Simulation summary

With PBEsol on HSE06 geometries, we obtain for a defect pair of a substitutional In impurity at the Sn site and a substitutional Sb impurity at the Sn site in rutile O2Sn (charge +1, spin 1/2, about Cs symmetry, nucleus: Sn with 6 O at 2.01 to 2.17 Å, 2.17 Å from the atom with the most spin) (remark: the isotropic part lacks core polarization) a Fermi contact term of the ¹¹⁹Sn hyperfine interaction of 126 MHz and a ¹¹⁹Sn dipolar hyperfine coupling T (A∥ = a_iso + 2T) of 3.12 MHz.
With r2SCAN on HSE06 geometries, we obtain for a defect pair of a substitutional Sn impurity at the Hf site and a substitutional Sn impurity at the Hf site in monoclinic HfO2 (charge -1, spin 1/2, about C1 symmetry, nucleus: Sn with 6 O at 2.06 to 2.43 Å, part of the defect and with the most spin) (remark: this charge is never the stable one; the isotropic part lacks core polarization) a Fermi contact term of the ¹¹⁹Sn hyperfine interaction of -25720 MHz and a ¹¹⁹Sn dipolar hyperfine coupling T (A∥ = a_iso + 2T) of -74.6 MHz.
With HSE06, we obtain for a defect pair of a substitutional S atom and a substitutional Sn atom in Si (charge +1, spin 1/2, about C3v symmetry, nucleus: Sn with 3 Si at 2.53 Å and 1 S at 2.65 Å, part of the defect, 4.03 Å from the atom with the most spin) (remark: probably depends on the cell's size; the isotropic part lacks core polarization) a Fermi contact term of the ¹¹⁹Sn hyperfine interaction of -13.8 MHz and a ¹¹⁹Sn dipolar hyperfine coupling T (A∥ = a_iso + 2T) of -54.1 MHz.
With PBEsol on HSE06 geometries, we obtain for Sn on Ga's site next to Zn on Ga's site in InGaZnO4 (P2/m) (Ga and Zn ordered in rows, charge +1, spin 1/2, about C1 symmetry, nucleus: Sn with 5 O at 1.97 to 2.06 Å, part of the defect, 4.03 Å from the atom with the most spin) (remark: the isotropic part lacks core polarization) a Fermi contact term of the ¹¹⁹Sn hyperfine interaction of 18.3 MHz and a ¹¹⁹Sn dipolar hyperfine coupling T (A∥ = a_iso + 2T) of -0.16 MHz.
Calculations on a defect pair of a substitutional Al atom and a substitutional Sn atom in cubic diamond (C) (charge 0, spin 1/2, about Cs symmetry, nucleus: Sn with 6 C at 1.95 to 2.42 Å and 1 Al at 2.32 Å, part of the defect, 2.13 Å from the atom with the most spin) with DD-PBE0 on HSE06 geometries (remark: the isotropic part lacks core polarization) yield a Fermi contact term of the ¹¹⁹Sn hyperfine interaction of -354 MHz and a ¹¹⁹Sn dipolar hyperfine coupling T (A∥ = a_iso + 2T) of -30.9 MHz.
Calculations on a defect pair of a substitutional Ga impurity at the Si site and a substitutional Sn impurity at the Si site in α-quartz O2Si (charge 0, spin 1/2, about C1 symmetry, nucleus: Sn with 4 O at 1.89 to 2.00 Å, part of the defect, 2.0 Å from the atom with the most spin) with HSE06 (remark: the isotropic part lacks core polarization) yield a Fermi contact term of the ¹¹⁹Sn hyperfine interaction of 339 MHz and a ¹¹⁹Sn dipolar hyperfine coupling T (A∥ = a_iso + 2T) of 11.9 MHz.
Calculations on a defect pair of a substitutional Li impurity at the Ga site and a substitutional Sn impurity at the Ga site in GaN (charge 0, spin 1/2, about C1 symmetry, nucleus: Sn with 4 N at 2.00 to 2.08 Å, part of the defect, 4.67 Å from the atom with the most spin) with r2SCAN on HSE06 geometries (remark: the isotropic part lacks core polarization) yield a Fermi contact term of the ¹¹⁹Sn hyperfine interaction of 15.5 MHz and a ¹¹⁹Sn dipolar hyperfine coupling T (A∥ = a_iso + 2T) of -0.85 MHz.